rev-vdW-DF2 predicts that CH3CCHC_ads on ruthenium (10-11) has a closest C(ads)–Ru(surf) contact of 2.07 Å, a length of the longest C-C bond within the adsorbed species of 1.51 Å and a length of the longest C-H bond within the adsorbed species of 1.12 Å.